First-principles data

formula & method & remark & E$_{th}$ (thermochemical, 0 K) [eV] \\
\hline
the gas-phase dissociative ionization e⁻ + TiFCl2 → TiCl2 + F⁺ + 2 e⁻ & CCSD(T)//ωB97X-D3(BJ) & not checked against measurements & 23.50 \\
dissociative electron capture by gaseous SnCl$_{2}$Br to give SnCl$_{2}$⁻ and atomic bromine & ωB97M-V//ωB97X-D3(BJ) & not checked against measurements & -0.33 \\
reaction TeCl(NH$_{2}$)(g) + e⁻ → TeCl(g) + NH$_{2}$⁻(g) & r²SCAN-D4//ωB97X-D3(BJ) & not checked against measurements & 1.70 \\
the gas-phase dissociative electron attachment e⁻ + HfCpH → HfH + Cp⁻ & ωB97M-V//ωB97X-D3(BJ) & not checked against measurements; a ground state's spin is unsure; spin-contaminated; a structure keeps a stray imaginary mode & 2.76 \\